Calculations on the aqueous cleavage of the P-O bond of PO(OH)2-OSi(OH)3 (a cluster model of phosphosilicate glass) by F⁻ (microsolvated by 3 extra waters, 1 mol/L etchant, associative route) with B3LYP-D4/C-PCM (remark: this method missed its lab check) yield a free energy rise between the two structures that determine the ωB97M-V barrier (25 °C) of 132.2 kJ/mol.
Calculations on the scission of the germanium–oxygen bond in Ge(OH)3-OSiH3 (a molecular model for the oxide of SiGe) by HF in water (microsolvated by 3 extra waters, 1 mol/L etchant, associative route) with B3LYP-D4/C-PCM (remark: this method missed its lab check) yield a free energy rise between the two structures that determine the ωB97M-V barrier (25 °C) of 35.6 kJ/mol.
With B3LYP-D4/C-PCM, we obtain for the aqueous cleavage of the Si-N bond of SiF3-NHSiH3 (a cluster model of silicon nitride) by NH2O⁻ (3 further explicit waters, etchant at 1 mol/L, associative path) (remark: this method missed its lab check; ωB97M-V's Si-N barriers are far below those from measured etch rates) a free energy rise between the two structures that determine the ωB97M-V barrier (25 °C) of 44.6 kJ/mol.
With B3LYP-D4/C-PCM, we obtain for the aqueous cleavage of the Si-O bond of Si(OH)2-O in the ring Si(OH)2O(SiH2O)4 (a cluster model of SiO2) by H3PO4 (microsolvated by 3 extra waters, 1 mol/L etchant, associative route) (remark: this method missed its lab check) a free energy rise between the two structures that determine the ωB97M-V barrier (25 °C) of 61.8 kJ/mol.
Calculations on the cleavage of the Ge–O bond by aqueous H2PO4⁻ in the Ge(OH)3-OGe(OH)3 cluster model of GeO2 (microsolvated by 3 extra waters, 1 mol/L etchant, associative route) with B3LYP-D4/C-PCM (remark: this method missed its lab check) yield a free energy rise between the two structures that determine the ωB97M-V barrier (25 °C) of 38.0 kJ/mol.
With B3LYP-D4/C-PCM, we obtain for the aqueous cleavage of the Si-O bond of Si(OH)2-O in the ring Si(OH)2O(Si(OH)2O)3 (a cluster model of SiO2) by H3PO4 (microsolvated by 3 extra waters, 1 mol/L etchant, associative route) (remark: this method missed its lab check) a free energy rise between the two structures that determine the ωB97M-V barrier (25 °C) of 78.6 kJ/mol.
Calculations on acid hydrolysis of the Si–N bond in SiH(NH2)2-NHSiH3 (a cluster model of H-rich nitride or polysilazane) by H3O⁺ in aqueous solution (microsolvated by 3 extra waters, 1 mol/L etchant, associative route) with B3LYP-D4/C-PCM (remark: this method missed its lab check; probably overstates the barrier, as another protonated group would leave first; another path, with a much lower barrier, may be taken instead; ωB97M-V's Si-N barriers are far below those from measured etch rates) yield a free energy rise between the two structures that determine the ωB97M-V barrier (25 °C) of 66.1 kJ/mol.
With B3LYP-D4/C-PCM, we obtain for the HF-aided reaction of Si(NH2)3-NHSiH3 (SiN cluster model) with liquid water to break the Si-N bond (microsolvated by 3 extra waters, 1 mol/L etchant, associative route) (remark: this method missed its lab check; ωB97M-V's Si-N barriers are far below those from measured etch rates) a free energy rise between the two structures that determine the ωB97M-V barrier (25 °C) of 38.8 kJ/mol.
Calculations on the Si–C bond-breaking reaction of Si(OH)3-CH2SiH3 (a cluster modeling SiC or SiCO) with NH2O⁻ in water (microsolvated by 3 extra waters, 1 mol/L etchant, associative route) with B3LYP-D4/C-PCM (remark: this method missed its lab check; B3LYP-D4 and ωB97M-V disagree, so the saddle may be misplaced) yield a free energy rise between the two structures that determine the ωB97M-V barrier (25 °C) of 158.1 kJ/mol.
With B3LYP-D4/C-PCM, we obtain for the aqueous cleavage of the Ge-Si bond of Ge(SiH3)2F-SiH3 (a cluster model of SiGe) by OH⁻ (3 further explicit waters, etchant at 1 mol/L, associative path) (remark: this method missed its lab check; ωB97M-V's barriers for Ge and SiGe are far above those from measured etch rates) a free energy rise between the two structures that determine the ωB97M-V barrier (25 °C) of 135.1 kJ/mol.
Calculations on the aqueous cleavage of the Si-N bond of Si(OH)3-NHCH3 (a cluster model of SiCN) by water (3 further explicit waters, in pure water, associative path) with B3LYP-D4/C-PCM (remark: this method missed its lab check; ωB97M-V's Si-N barriers are far below those from measured etch rates) yield a free energy rise between the two structures that determine the ωB97M-V barrier (25 °C) of 52.9 kJ/mol.
Calculations on the aqueous cleavage of the Si-Si bond of SiH-Si under the dimer of a nine-atom cage cut from Si(100) and capped with H (a cluster model of silicon) by F⁻ (adduct-free direct pathway, 1 M etchant, 3 added explicit waters) with B3LYP-D4/C-PCM (remark: this method missed its lab check) yield a free energy rise between the two structures that determine the ωB97M-V barrier (25 °C) of 126.2 kJ/mol.
With B3LYP-D4/C-PCM, we obtain for the aqueous cleavage of the Si-H bond of Si(OSiH3)3-H (a cluster model of silicon's native oxide) by water (helped by ethylenediamine) (microsolvated by 3 extra waters, 1 mol/L etchant, associative route) (remark: this method missed its lab check) a free energy rise between the two structures that determine the ωB97M-V barrier (25 °C) of 69.4 kJ/mol.
Calculations on the aqueous oxidation of the Si-Sn bond of SiH2(OH)-SnH3 (a cluster model of SiGeSn) by H2O2 (3 further explicit waters, etchant at 1 mol/L, multistep oxidation) with B3LYP-D4/C-PCM (remark: this method missed its lab check; a lower path may exist) yield a free energy rise between the two structures that determine the ωB97M-V barrier (25 °C) of 71.5 kJ/mol.
Calculations on the aqueous cleavage of the Si-O bond of Si(OH)2-O in the ring Si(OH)2O(Si(OH)2O)2 (a cluster model of strained SiO2) by F⁻ (microsolvated by 3 extra waters, 1 mol/L etchant, associative route) with B3LYP-D4/C-PCM (remark: this method missed its lab check) yield a free energy rise between the two structures that determine the ωB97M-V barrier (25 °C) of 63.4 kJ/mol.
With B3LYP-D4/C-PCM, we obtain for the aqueous cleavage of the Si-O bond of Si(OSiH3)2(SiH3)-OSiH3 (a cluster model of silicon's native oxide) by HF (microsolvated by 3 extra waters, 1 mol/L etchant, associative route) (remark: this method missed its lab check) a free energy rise between the two structures that determine the ωB97M-V barrier (25 °C) of 70.9 kJ/mol.
With B3LYP-D4/C-PCM, we obtain for In–As bond cleavage in In(OH)2(H2O)-AsH2 (a cluster model of InAs) by HCl in aqueous solution (extra explicit H2O: 3, etchant: 1 mol/L, preassociated, pathway: metal binds incoming ligand first) (remark: this method missed its lab check; the metal has fewer neighbors than in many solids, so may react far more easily than its film; the metal may hold too few waters; ωB97M-V's barriers on metals are below measured ones) a free energy rise between the two structures that determine the ωB97M-V barrier (25 °C) of 99.1 kJ/mol.
Calculations on the two-HF pathway for Si–O cleavage in the Si(OH)3-OSi(OH)3 model of SiO2 in aqueous solution (3 additional explicit water molecules, 1 M preassociated etchant, associative pathway) with B3LYP-D4/C-PCM (remark: this method missed its lab check) yield a free energy rise between the two structures that determine the ωB97M-V barrier (25 °C) of 44.5 kJ/mol.
With B3LYP-D4/C-PCM, we obtain for the aqueous cleavage of the W-O bond of WO2(OH)-OWO2OH (a cluster model of WO3) by HF with H3O⁺ (3 further explicit waters, etchant at 1 mol/L, its parts already together, a path on which the metal first binds the new group) (remark: this method missed its lab check; the metal has fewer neighbors than in many solids, so may react far more easily than its film; the metal may hold too few waters; ωB97M-V's barriers on metals are below measured ones; forms with a further bridge, which can be much lower, were left out) a free energy rise between the two structures that determine the ωB97M-V barrier (25 °C) of 45.3 kJ/mol.
Calculations on the aqueous cleavage of the Si-N bond of Si(NH2)2F-NHSiH3 (a cluster model of silicon nitride) by H2PO4⁻ (3 further explicit waters, etchant at 1 mol/L, associative path) with B3LYP-D4/C-PCM (remark: this method missed its lab check; probably overstates the barrier, as another protonated group would leave first; rough, as its top isn't a saddle; ωB97M-V's Si-N barriers are far below those from measured etch rates) yield a free energy rise between the two structures that determine the ωB97M-V barrier (25 °C) of 37.1 kJ/mol.
Calculations on the aqueous cleavage of the Si-O bond of Si(OH)3-OHf(OH)3 (a cluster model of a silicate of Hf) by H3PO4 (3 further explicit waters, etchant at 1 mol/L, associative path) with B3LYP-D4/C-PCM (remark: this method missed its lab check; the metal has fewer neighbors than in many solids, so may react far more easily than its film; the metal may hold too few waters; forms with a further bridge, which can be much lower, were left out) yield a free energy rise between the two structures that determine the ωB97M-V barrier (25 °C) of 71.8 kJ/mol.
Calculations on the aqueous cleavage of the B-N bond of B(OH)2-NHBH2 (a cluster model of boron nitride) by H3PO4 (microsolvated by 3 extra waters, 1 mol/L etchant, associative route) with B3LYP-D4/C-PCM (remark: this method missed its lab check) yield a free energy rise between the two structures that determine the ωB97M-V barrier (25 °C) of 82.1 kJ/mol.
Calculations on Si-Si cleavage by OH⁻(aq) in SiGeSn modeled as the Si(SiH3)(SnH3)(OH)-SiH3 cluster (microsolvated by 3 extra waters, 1 mol/L etchant, associative route) with B3LYP-D4/C-PCM (remark: this method missed its lab check) yield a free energy rise between the two structures that determine the ωB97M-V barrier (25 °C) of 63.5 kJ/mol.
With B3LYP-D4/C-PCM, we obtain for the aqueous cleavage of the Ge-H bond of GeH(GeH3)F-H (a cluster model of germanium) by F⁻ (3 further explicit waters, etchant at 1 mol/L, associative path) (remark: this method missed its lab check; a lower path may exist; ωB97M-V's barriers for Ge and SiGe are far above those from measured etch rates) a free energy rise between the two structures that determine the ωB97M-V barrier (25 °C) of 165.0 kJ/mol.